* SnSi5C6 in P3m1, -1.5% uniaxial strain along [11-20]: SevenNet-l3i5 (machine-learned potential) strain energy E_s 2.484 meV atom⁻¹, longitudinal stress in uniaxial tension (+) or compression (−) -4.616 GPa
* GeSn2Te3 in #164, [1-100], [0001] shear strain component = +2.4%: PET-OMat-S (machine-learned potential) strain energy E_s 2.308 meV atom⁻¹, shear stress component 0.995 GPa
* In3Sb3SeTe8 in #8, +1.6% biaxial strain in (001), no Poisson relaxation: PBE+D3(BJ) strain energy E_s 4.438 meV atom⁻¹, mean in-plane normal stress in the tension-positive convention 1.430 GPa
* N3NbTa2 in #143, uniaxial strain ε = -1.6% along [11-20]: r2SCAN strain energy E_s 4.313 meV atom⁻¹, longitudinal stress in uniaxial tension (+) or compression (−) -7.172 GPa
* AlGa2In2N5 in #20, uniaxial strain ε = -1% along [010]: CHGNet 0.3.0+D3(BJ) (machine-learned potential) strain energy E_s 0.233 meV atom⁻¹, longitudinal stress in uniaxial tension (+) or compression (−) -0.485 GPa
* AsGaIn3N3 in #156, +2% (11-20) biaxial strain: GFN1-xTB (tight binding) strain energy E_s 4.622 meV atom⁻¹, mean in-plane normal stress in the tension-positive convention 1.832 GPa
* NbMo3S8 in Imm2, +1% biaxial strain in the (001) plane: PBE+D3(BJ) strain energy E_s 1.265 meV atom⁻¹, mean in-plane normal stress in the tension-positive convention 1.376 GPa
* CdZnTe2 in P3m1, -1.5% biaxial strain in the (0001) plane: LDA strain energy E_s 3.957 meV atom⁻¹, mean in-plane normal stress in the tension-positive convention -1.417 GPa
* O3-NaCoO2 in R-3m, +1.6% uniaxial strain along [1-100]: PET-OMAD-S+D3(BJ) (machine-learned potential) strain energy E_s 1.987 meV atom⁻¹, longitudinal stress in uniaxial tension (+) or compression (−) 4.555 GPa
* BaCoOS in #63, +2% (100) biaxial strain: PET-OMat-S (machine-learned potential) strain energy E_s 6.152 meV atom⁻¹, mean in-plane normal stress in the tension-positive convention 2.288 GPa
* Ba4Zr3SnO12 in P4/mmm, +2% biaxial strain in the (001) plane, other dimensions held: PBEsol strain energy E_s 13.31 meV atom⁻¹, mean in-plane normal stress in the tension-positive convention 6.984 GPa
* ordered Ge1.5Si1.5N4 in #146, -1.6% (0001) biaxial strain: PET-MAD-S 1.6 (machine-learned potential) strain energy E_s 9.148 meV atom⁻¹, mean in-plane normal stress in the tension-positive convention -9.122 GPa
* Cs2HgS2 in #55, +2.4% (010) biaxial strain: MACE-MPA-0 (machine-learned potential) strain energy E_s 2.838 meV atom⁻¹, mean in-plane normal stress in the tension-positive convention 0.465 GPa
* In4GaP3As2 in R3m, -1.2% biaxial strain in the (0001) plane: PET-MAD-S 1.6 (machine-learned potential) strain energy E_s 3.010 meV atom⁻¹, mean in-plane normal stress in the tension-positive convention -1.597 GPa
* CuMnSb in #119, uniaxial strain ε = +1% along [110]: PET-OMat-S (machine-learned potential) strain energy E_s 0.296 meV atom⁻¹, longitudinal stress in uniaxial tension (+) or compression (−) 0.474 GPa
* La2LuO9Y3 in #8, -1% (100) biaxial strain: PBE strain energy E_s 2.331 meV atom⁻¹, mean in-plane normal stress in the tension-positive convention -2.406 GPa